First-principles data

Q: What does DFT-LDA give for GeSi3O8 in C2/m ((100)-plane biaxial strain: -1.5%)?
A: The harmonic mean of the directional hole effective masses is 1.329 m₀.